Computed values

rev-vdW-DF2 run on hydrogen-terminated silicon (110) with one hydrogen atom on every surface atom, band of the antisymmetric Si-C stretch of CH3 bonded to Si (mixed with the rock of CH3 bonded to Si; one mode per cell) at the reacting site after the step Si-H* + SiMe3(NMe2) → Si-SiMe3* + HNMe2, cell area 1.3 nm² (remark: the product may have lower forms) finished: average bond length for the stretching mode = 1.887 Å